SevenNet-0 (machine-learned potential) run on Sc4HfTaCo6 (I4/mmm) finished: lowest optical phonon at the zone centre (negative if imaginary) = 45.19 cm⁻¹
HSE06 hybrid DFT run on Al2Co5Ni (I4/mmm), at the lattice parameters of Fe2Co5Ni finished: density of states within about 0.2 eV of the Fermi level = 0.315 states/eV per atom, spin polarisation near the Fermi level = -10.59 %, largest spin moment on one atom = 1.757 μB
GGA-PBEsol run on Ce2Ir3PdSi4 (P-4m2), under 5 GPa finished: change in volume = -2.663 %
r2SCAN meta-GGA run on BaAgAl2 (R-3m), on the lattice of BaAgZn2 finished: mean distance to the nearest neighbour = 2.872 Å, mean distance from the Al site to its 6 nearest neighbours = 2.764 Å
GGA-PBEsol run on Pt2PdCo3 (P3m1) finished: calculated band gap = 0.00 eV
PET-OMat-S (machine-learned potential) run on Ta2Cd (I4/mmm) (remark: without LO-TO splitting) finished: highest zone-center phonon = 173 cm⁻¹
r2SCAN meta-GGA run on Sc10MnRu (P-1) (remark: doubtful: the average over energy may be far from the value at the Fermi level itself, and can even change the other way) finished: density of states within about 0.4 eV of the Fermi level = 1.171 states/eV per atom
SCAN+rVV10 run on In3BN3Sb (P3m1) finished: volume = 16.4 Å³ per atom
optB88-vdW run on Ca2Ir4ZnGe3 (P-4m2) (remark: doubtful: it includes the strain energy of another functional's geometry) finished: formation energy = -0.63 eV per atom
PET-OMat-S (machine-learned potential) run on Mg2Y3Al (P-3m1) finished: volume = 25.8 Å³ per atom
r2SCAN+SOC run on PdRu8 (I4/mmm) finished: formation energy = 0.13 eV per atom
PET-OMAD-S (machine-learned potential) run on C54 RuAl2, (001) biaxial strain, ε∥ = +2%, ε⊥ = 0 finished: energy relative to the unstrained cell = 12.23 meV/atom, mean in-plane stress, positive in tension = 6.820 GPa
HSE12s run on Sr3SnSe (Pm-3m) finished: volume = 38.9 Å³ per atom
LDA+SOC run on In2Te (P63/mmc), at the lattice parameters of In2Se finished: density of states within about 0.2 eV of the Fermi level = 0.412 states/eV per atom
PET-OMat-S (machine-learned potential) run on BaSrPt2Ga3 (Cm) finished: shear modulus (Hill average) = 22.66 GPa, Young's modulus (Hill average) = 60.74 GPa, Poisson's ratio (Hill average) = 0.340, longitudinal speed of sound in a polycrystal = 3.356 km/s, transverse speed of sound in a polycrystal = 1.652 km/s, elastic Debye temperature = 192.7 K
SevenNet-0 (machine-learned potential) run on BaCa2ScO4F (I4/mcm) finished: volume = 15.0 Å³ per atom
BEEF-vdW run on Co2Ir2NiAg (Amm2) finished: magnetic moment = 0.77 μB per atom
DFT-LDA run on Pb2SnS3 (Pmmn) finished: volume = 24.7 Å³ per atom
GGA-PBEsol run on InGaTeS5 (P1) finished: electron effective mass = 0.86 electron masses
r2SCAN meta-GGA run on NbMoCo (Cm) finished: lattice constant a = 8.075 Å, lattice constant b = 7.516 Å, lattice constant c = 6.150 Å, density = 9.352 g/cm³, mean distance to the nearest neighbour = 2.541 Å, β of the conventional cell = 109.4 °
SevenNet-l3i5 (machine-learned potential) run on Sr2ReCdO6 (Fm-3m) finished: volume = 14.4 Å³ per atom
GGA-PBEsol run on ZrCo5Al2 (R-3m) (remark: doubtful; without LO-TO splitting) finished: highest zone-center phonon = 340 cm⁻¹
SevenNet-0 (machine-learned potential) run on VFe2 (I4/mmm) finished: formation energy = -0.19 eV per atom
rigid-ion Morse (force field) run on TiGeO4 (I-4), (001) biaxial strain, ε∥ = +1.5%, ε⊥ = 0 (remark: doubtful) finished: energy relative to the unstrained cell = 6.482 meV/atom, mean in-plane stress, positive in tension = 3.050 GPa